M05-2X predicts that GaAl<sub>2</sub>BP<sub>4</sub> (R3m) (-1.2% biaxial strain in the (0001) plane) has a computed direct band gap of 4.208 eV. DFT-HSE06 gives SiGe (R-3m) a computed direct band gap of 1.297 eV.